First-principles data

Measurements on BaZrO3 (Pm-3m) find a band gap of 5.3 eV (cubic perovskite). When cubic BaZrO3 (space group Pm-3m) is calculated with DFT-HSE06, the calculated energy band gap is 4.69 eV.

We ran HSE06+D3 on rhombohedral SeSnSr$_{4}$Te$_{4}$ (space group R3m) and found that its calculated energy band gap is 1.86 eV.

When cubic Ag$_{3}$B$_{7}$ClO$_{13}$ (space group F$\bar{4}$3c) is calculated with DFT-HSE06, the calculated energy band gap is 1.86 eV.

When cubic rubidium auride (space group Fm$\bar{3}$m) (start: HSE06) is calculated with GW (G0W0@HSE06), the calculated energy band gap is 4.09 eV.